Calculations on the gas-phase reaction Ru(C2H5)Cp(CO)2 + Si(NH2)4 → Ru(C2H5)(NH2)(CO)2 + Si(NH2)3(cyclo[CHCHCHCHCH]) (second reactant: a molecular model of an amino group; surface modeled: silicon nitride) with ωB97M-V//ωB97X-D3(BJ) (remark: not checked against measurements; another of the model's groups binds in the highest saddle, which may lie too low) yield a transition-state enthalpy at 298 K (relative to the separated reactants, singlet path, step 1 of 2) of 112.0 kJ/mol.

Calculations on the gas-phase reaction of Mo(CH2CHCHCH2)2 with H2 giving the oxidative-addition product MoH2(CH2CHCHCH2)2 with PBE0-D3(BJ)//ωB97X-D3(BJ) (remark: the same calculation in ωB97M-V missed its lab check on activation energies; a lower saddle may exist) yield a transition-state enthalpy at 298 K (relative to the separated reactants, triplet path, step 1 of 2) of -2.1 kJ/mol.

Calculations on the gas-phase oxidative addition Pt(CH3)2(CO) + HBr → PtH(CH3)2Br(CO) with ωB97M-V//ωB97X-D3(BJ) (remark: this method missed its lab check on activation energies; part of the path wasn't followed, so the barrier may be higher) yield a transition-state enthalpy at 298 K (relative to the separated reactants, singlet path) of -31.2 kJ/mol.

Calculations on the gas-phase ligand exchange Ni(Me-amd)2 + SiH2Cl2 → Ni(Me-amd)Cl + SiH2ClN(C(CH3)(NCH3))(CH3) (Me-amd: N,N'-dimethylacetamidinate) with ωB97M-V//ωB97X-D3(BJ) (remark: not checked against measurements; the saddle lies below the separated products; spin-contaminated; part of the path wasn't followed, so the barrier may be higher) yield a transition-state enthalpy at 298 K (relative to the separated reactants, singlet path) of -31.5 kJ/mol.